Compound  Space group  Method  Remark  Enthalpy of formation [eV per atom]
Ti2PdAl8  P4/mmm  SevenNet-0 (machine-learned potential)  -  -0.50
BiCl6K2Li  R3  LDA  doubtful: it includes the strain energy of another functional's geometry  -1.73
Hf2MnW3  R-3m  optPBE-vdW  -  -0.17
Ge4HfNi2Ta  P4mm  PET-OMat-S (machine-learned potential)  -  -0.40
MgSSe2Zn2  I-4m2  PBEsol  -  -0.87
AuNi3Sn2  P-3m1  HSE06  -  -0.18
FeV3  Pm-3n  RPA@r2SCAN  doubtful: it includes the strain energy of another functional's geometry  -0.11
hexagonal GePd2  P-62m  optB88-vdW  doubtful: it includes the strain energy of another functional's geometry  -0.48
ordered Zr0.5Hf0.5Ga3  P4/mmm  r2SCAN  -  -0.42
Al2K2Po3Te  Fmm2  LDA  -  -0.67
NiRhRu2  P2/m  MS-PBEl  doubtful: it includes the strain energy of another functional's geometry  0.15
Ag2SnTe4Zn  I-42m  MS-PBEl  -  -0.21
CMoN2Nb2  I4/mmm  GAM  -  -0.02
Al9SrY2  R-3m  LDA  -  -0.37
N6Sc5Y  P-3m1  LDA  -  -2.25
NiSi4Ti  R-3m  PBEsol  -  -0.43
SSeSi  I2_12_12_1  LAK  doubtful: it includes the strain energy of another functional's geometry  -0.61
ordered Cd0.75Zn0.25O  Pm  MACE-MPA-0 (machine-learned potential)  -  -1.23
AgNiTi  I4mm  PBEsol  -  -0.21
ordered ScMg0.5Zn0.5  P4/mmm  HSE06  doubtful: it includes the strain energy of another functional's geometry  -0.22
TaV2N3  R32  PBEsol  -  -1.36
ordered Ba0.75Sr0.25ZnIn  Pm  PBEsol  -  -0.35
ZnCdSn2O6  R3  r2SCAN+D3(BJ)  -  -1.71
indium vanadate  I4_1/a  HSE06  -  -2.04
Au3MgZr2  P4/mmm  mBEEF  -  -0.69
Cs2Ge2TeSeS4  P1  r2SCAN  -  -0.74
RuPtNiAl3  P4mm  LDA  -  -0.82
FH4Na5  C2/m  r2SCAN  -  -0.81
GaIn2La3  P-3m1  r2SCAN  -  -0.62
CaCdYZn  P4mm  SOGGA  -  -0.30
WCuSe2  P63mc  r2SCAN  -  -0.02
Al3O6Sc  P-6m2  SCAN+rVV10  -  -3.25